First-principles data

MnFe₂PtNi₄ [Amm2, No. 38] | WC | electronic density of states near the Fermi level (within about 0.4 eV): 0.872 states/eV per atom | near-EF spin polarization: -36.68 % | largest local spin magnetic moment μ_spin: 3.397 μ_B
Mg₇In [Fm3̄m, No. 225], Ga on the In site, 1 in 8 | DFT-r2SCAN (remark: doubtful) | electronic density of states near the Fermi level (within about 0.4 eV): 0.373 states/eV per atom
La₂NiGa₁₀ [I4/mmm, No. 139] | DFT (LDA) | electronic density of states near the Fermi level (within about 0.4 eV): 0.245 states/eV per atom
TaW5As6 [Amm2] | rVV10 | electronic density of states near the Fermi level (within about 0.4 eV): 0.563 states/eV per atom